Computed values

Compound	Space group	System	Functional	Remark	Result
AlTiN2	I4_1/amd, tetragonal	P_i, P replaces N and the displaced N goes off-lattice (lowest-energy site), neighbours 3 Al/3 Ti/2 N	r2SCAN meta-GGA	-	QTAIM atomic charge q(P) -1.92 e; phosphorus atomic volume V from Bader partitioning 17.9 Å3
zircon (ZrSiO4)	-	Vac_Zr–P_Si, charge -1, atom: P with 4 O at 1.50 to 1.57 Å, part of the defect	r2SCAN meta-GGA	-	net Bader charge on P in the ground state 3.75 e
zinc-blende InP	-	Si_In–P_In, charge state +1	r2SCAN meta-GGA	-	P Bader charge (one atom, 1.2 Å from the defect center) -1.03 e; P Bader charge (one atom, 2.3 Å from the defect center) 0.11 e; q_Bader(P) at 3.2 Å from the defect centre (mean of 2 atoms, lower-valued of 2 distinct sets there) -1.00 e; P Bader charge averaged over 2 atoms of the type with the higher signed value among 2 types 3.2 Å from the defect center -0.59 e; average partial charge from Bader analysis of 4 indium atoms 3.4 Å away from the defect center 0.82 e; P Bader charge (one atom, 4.3 Å from the defect center) -0.59 e
bare TiN(100) surface	-	P atom (in Cl2P; bonded to 2 Cl, and to Ti of the surface) of reacted PCl3 (split into Cl2P (on Ti) and Cl (on Ti)), surface coverage 0.86 nm⁻²	r2SCAN on r2SCAN+rVV10 geometries	other products may be lower	net Bader charge of the phosphorus atom in the ground state 0.49 e; Bader charge of P with the core hole (hole charge included) 0.09 e; screening electrons gained by the adsorbate with the core hole (Bader count, which overstates charge transfer) 1.04
β-Si3N4	-	P_Si–Hf_Si, charge -3, atom: P with 2 N at 1.83 to 1.84 Å, part of the defect	r2SCAN meta-GGA	-	net Bader charge on P in the ground state 0.65 e